Computed values

DFT-r2SCAN predicts that MgZr3Cu4 (I4/mmm) has a bulk modulus of 116 GPa.
DFT-r2SCAN gives Ca3YAl8 (R3m) a bulk modulus of 67 GPa.
DFT-r2SCAN predicts that Ti3NiIr2Zn2Al (Amm2) has a bulk modulus of 176 GPa.
DFT-r2SCAN predicts that Fe2Pd8Zn (C2/m) has a bulk modulus of 173 GPa.
DFT-r2SCAN gives Pd6Ag2S (Fm-3m) a bulk modulus of 145 GPa.
DFT-r2SCAN gives Mn2As (Pm) a bulk modulus of 75 GPa.
DFT-r2SCAN gives BaIrGe3 (I4mm) a bulk modulus of 90 GPa.
DFT-r2SCAN gives Cu4InSb (F-43m) a bulk modulus of 109 GPa.
r2SCAN+U predicts that CaNi2O3(O2) (Pmmn) has a bulk modulus of 100 GPa.
r2SCAN+rVV10 predicts that Sr2Sn(Se4)(OH)6·6H2O (P-1) has a bulk modulus of 34 GPa.
r2SCAN+rVV10 predicts that HgSnS (Cmcm) has a bulk modulus of 27 GPa.
DFT-r2SCAN gives LaYFe2Si2 (P4mm) a bulk modulus of 73 GPa.